With r2SCAN+SOC, we obtain for C6H6BrN5 in P21, #4 a valence-band spin splitting of 15 meV, a k-linear spin-splitting coefficient of the valence band of 0.12 eV Å and a spin-splitting energy ΔE (CB) of 0.00 meV.

With r2SCAN+SOC, we obtain for InNa5O4 in Pbca, #61 a valence-band spin splitting of 0.00 meV, a k-linear spin-splitting coefficient of the valence band of 0.00 eV Å, a spin-splitting energy ΔE (CB) of 0.00 meV and a conduction-band spin-splitting constant α of 0.00 eV Å.

Calculations on Ac2LaNpO8 in P2/m, #10 with r2SCAN+SOC yield a valence-band spin splitting of 0.00 meV, a k-linear spin-splitting coefficient of the valence band of 0.00 eV Å, a spin-splitting energy ΔE (CB) of 0.00 meV and a conduction-band spin-splitting constant α of 0.00 eV Å.

Calculations on C10H16O2 in P21 with r2SCAN+SOC yield a valence-band spin splitting of 1 meV and a spin-splitting energy ΔE (CB) of 0.00 meV.

With r2SCAN+SOC, we obtain for AuLuPbS3 in Cmcm, #63 a valence-band spin splitting of 0.00 meV, a k-linear spin-splitting coefficient of the valence band of 0.00 eV Å, a spin-splitting energy ΔE (CB) of 0.00 meV and a conduction-band spin-splitting constant α of 0.00 eV Å.

With r2SCAN+SOC, we obtain for Br6Fr2InY in Fm-3m, #225 a valence-band spin splitting of 0.00 meV, a k-linear spin-splitting coefficient of the valence band of 0.00 eV Å, a spin-splitting energy ΔE (CB) of 0.00 meV and a conduction-band spin-splitting constant α of 0.00 eV Å.

Calculations on Cs3O3Rh in Cmcm, #63 with r2SCAN+SOC yield a valence-band spin splitting of 0.00 meV, a k-linear spin-splitting coefficient of the valence band of 0.00 eV Å, a spin-splitting energy ΔE (CB) of 0.00 meV and a conduction-band spin-splitting constant α of 0.00 eV Å.

Calculations on BiRb2Tl in P21/m, #11 with r2SCAN+SOC yield a valence-band spin splitting of 0.00 meV, a k-linear spin-splitting coefficient of the valence band of 0.00 eV Å, a spin-splitting energy ΔE (CB) of 0.00 meV and a conduction-band spin-splitting constant α of 0.00 eV Å.

Calculations on Cu2LaO2Se2Y in P4mm, #99 with r2SCAN+SOC yield a valence-band spin splitting of 0.00 meV, a spin-splitting energy ΔE (CB) of 0.00 meV and a conduction-band spin-splitting constant α of 0.14 eV Å.

With r2SCAN+SOC, we obtain for As2FeRuTa2 in Pm, #6 a valence-band spin splitting of 4 meV, a k-linear spin-splitting coefficient of the valence band of 0.12 eV Å and a spin-splitting energy ΔE (CB) of 0.00 meV.

With r2SCAN+SOC, we obtain for CeZnPN in R-3m a valence-band spin splitting of 0.00 meV, a k-linear spin-splitting coefficient of the valence band of 0.00 eV Å, a spin-splitting energy ΔE (CB) of 0.00 meV and a conduction-band spin-splitting constant α of 0.00 eV Å.

With r2SCAN+SOC, we obtain for CaGeSe2 in Pmn21, #31 a valence-band spin splitting of 48 meV and a spin-splitting energy ΔE (CB) of 62 meV.